According to AFQMC on the volume (against r2SCAN+rVV10), In2S3 (#44) has an AFQMC volume correction of -1.0 %.
According to AFQMC on the volume (against r2SCAN), Mg2GeO4 (Fd-3m) has an AFQMC volume correction of 0.2 %.
At the AFQMC on the volume (against r2SCAN) level, KClO2 (#63) shows an AFQMC volume correction of -1.0 %.